Task: estimate the PET-OMat-S (machine-learned potential) result for full-Heusler FeCo₂Ge.
Answer: atomic volume 11.8 Å3/atom

Task: estimate the r²SCAN result for BaAuAs (#194).
Answer: atomic volume 27.8 Å3/atom

Task: estimate the DFT-LDA result for Sc₃NiCu₂ (#65) (-1.5% (001) biaxial strain).
Answer: density of states within about 0.2 eV of the Fermi energy 0.695 states/eV per atom

Task: estimate the r²SCAN result for Al₂Si₂S₃O₃ (#1).
Answer: static dielectric constant 10.1

Q: What does HSE12s give for MoRu₃Ge₂ (#123)?
A: The atomic volume is 13.5 Å3/atom.

Q: What does HSE give for FePt4 (I4/m)?
A: The single-crystal elastic constant C13 is 203.8 GPa, the single-crystal elastic constant C33 is 273.9 GPa, the single-crystal elastic constant C44 is 86.26 GPa, the maximum atom-resolved spin moment is 3.745 Bohr magnetons, the VRH Poisson's ratio is 0.377 and the vL (polycrystal) is 4.159 km s⁻¹.

Q: What does PET-MAD-S 1.6 (machine-learned potential) give for Ti₂Au₂CuZnAl₂ (#115)?
A: The enthalpy of formation is -0.34 eV per atom.

Q: What does PET-OMAD-S (machine-learned potential) give for Hf₂ZrS₆ (#8) (+2% [100] uniaxial strain)?
A: The atomic volume is 21.8 Å3/atom.

Q: What does GGA-PBEsol give for In2Ga3P3S3 (Pmm2)?
A: The CBM effective mass is 0.15 mₑ.

Task: estimate the GGA-PBEsol result for LaPtGaN (#129).
Answer: incompressibility 139 GPa

Task: estimate the GGA-PBEsol result for V₅Mo₂ (#139) (remark: without LO-TO splitting).
Answer: maximum zone-center phonon frequency (no LO-TO splitting) 294 1/cm

Q: What does r2SCAN+rVV10 give for Sr₂Mg₂HfScPd₄ (#21)?
A: The density of states within about 0.2 eV of the Fermi energy is 0.561 states/eV per atom.